Compound  Symmetry  Method  B/G ratio  Compressional wave velocity [km s⁻¹]  v_t [km s⁻¹]  Average elastic wave velocity v_m [km s⁻¹]  Characteristic Debye temperature Θ [K]  Minimum lattice thermal conductivity [W m⁻¹ K⁻¹]
Rb2PtI6  Fm-3m  r2SCAN+rVV10  2.11  2.22  1.19  1.33  117  0.22